GGA-PBEsol run on ordered Ga0.5Al1.5O3 (space group R3), lattice fixed to that of ScAl3O6 (remark: without LO-TO splitting) finished: top optical phonon = 674 cm⁻¹
GGA-PBEsol run on H1 In1 O2 (space group Pmn2_1), +1.5% axial strain in the [001] direction finished: energy relative to the unstrained cell = 1.061 meV/atom, uniaxial stress, positive in tension = 2.495 GPa
HSE06@PBE run on ordered GeS0.25Se0.625Te0.125 (space group Pm) finished: calculated band gap = 1.05 eV
LDA run on CrO3 (space group Ama2) finished: calculated band gap = 1.80 eV [experimental value: optical gap = 2.0 eV]
LDA run on Ga2 Ge2 Te5 (space group P-3m1), lattice fixed to that of Sc2Ge2Te5 finished: density of states within about 0.2 eV of the Fermi level = 0.450 states/eV per atom
r²SCAN run on Ca1 Ge1 Sb2 Zn1 (space group P-6m2) finished: density of states within about 0.2 eV of the Fermi level = 0.293 states/eV per atom
PET-OMAD-S (machine-learned potential) run on paratellurite (TeO2), -1.2% axial strain in the [110] direction finished: energy relative to the unstrained cell = 0.840 meV/atom, uniaxial stress, positive in tension = -1.567 GPa
CHGNet 0.3.0 (machine-learned potential) run on hexagonal LaCl3 (space group P6_3/m), (0001) biaxial strain, ε = -0.8% finished: energy relative to the unstrained cell = 0.321 meV/atom, mean in-plane stress, positive in tension = -0.236 GPa
LDA run on HgMnSSe (space group Cm), +3% biaxial strain in the (001) plane finished: largest spin moment on one atom = 4.002 μB
GGA-PBEsol run on Au3 In2 Pd2 Si3 (space group P2/m) finished: mean distance from the Si site to its first shell of neighbours = 2.782 Å
r²SCAN run on Hf2CoNi2Si4 (space group Imm2), at 12 GPa finished: density of states within about 0.2 eV of the Fermi level = 0.404 states/eV per atom
PBE+U run on Ba1 Mn4 O6 (space group P-4m2) finished: net moment = 0.05 μB per atom
GGA-PBE run on TiVCo2Si2 (space group Pmn21), -1.5% biaxial strain in the (001) plane finished: density of states within about 0.4 eV of the Fermi level = 0.799 states/eV per atom, energy relative to the unstrained cell = 6.075 meV/atom, mean in-plane stress, positive in tension = -5.323 GPa
GGA-PBE run on ordered InP0.8As0.2 (space group I-4), at 2 GPa finished: change in volume = -3.126 %
r²SCAN run on B4NP3 (space group R3m) finished: energy of formation = -0.32 eV per atom
LDA run on Mg2 Pd1 (space group P6_222) finished: density of states within about 0.4 eV of the Fermi level = 0.360 states/eV per atom
GGA-PBEsol run on TlAlPAs (space group P3m1) finished: volume = 24.9 Å³ per atom
r2SCAN+D3(BJ) run on SrGa2In2 (space group Imm2), -2.4% biaxial strain in the (010) plane finished: density of states within about 0.2 eV of the Fermi level = 0.280 states/eV per atom
GGA-PBEsol run on AlVGeN (space group P-6m2), at 1.5 GPa finished: calculated band gap = 0.00 eV
rigid-ion Morse (force field) run on Mg1 O3 Zn2 (space group P3m1) finished: volume = 11.8 Å³ per atom
GGA-PBE run on Cu2 Ni1 Se3 (space group P-6m2) finished: volume = 20.0 Å³ per atom
GGA-PBEsol run on Cl1 Cu1 Ga1 P1 (space group I2_12_12_1), (100) biaxial strain, ε = +1% finished: longest distance from Cu to its first shell of neighbours = 2.202 Å, strain normal to the (100) plane = -0.805 %
PBEsol+D3 run on Ba1 In2 O5 Sr1 (space group Cc), +0.5% axial strain in the [100] direction finished: calculated smallest direct gap = 0.992 eV
PBE+D3(BJ) run on beta-NaS (space group P63/mmc), +1% biaxial strain in the (0001) plane finished: energy relative to the unstrained cell = 0.774 meV/atom, mean in-plane stress, positive in tension = 0.787 GPa